Calculated properties

DFT (PBEsol) run on Cd₃SeTe₂ [No. 44] finished: Debye temperature from elastic wave velocities = 167.3 K
DFT (PBEsol) run on Pb2LaNbO6 [Fm-3m] finished: formation energy per atom = -2.13 eV atom⁻¹
HSE06@PBE run on hexagonal GaInO₃, at 6 GPa finished: calculated band gap E_g = 3.39 eV [measured: GaInO3 (β-Ga2O3 type, C2/m) at ambient pressure: band gap 3.3 eV (approximate)]
rev-vdW-DF2 run on 1T-platinum diselenide [No. 164], at 2 GPa finished: density of states within about 0.2 eV of the Fermi energy = 0.242 states/eV per atom